Computed values

formula & space group & system & method & remark & formation energy with the Fermi level at midgap [eV] & lowest-formation-energy charge state at midgap [e] & energy of formation for net charge +2 with the electron chemical potential at the VBM [eV] & energy of formation for net charge +1 with the electron chemical potential at the VBM [eV] & energy of formation for net charge 0 with the electron chemical potential at the VBM [eV] \\
\hline
cubic ordered In0.75Al0.25As & P-43m & Bi_In, an ordered alloy, with the pure elements as reservoirs & HSE06 & not checked against measurements & 1.75 & 1 & 0.94 & 1.24 & 1.96 \\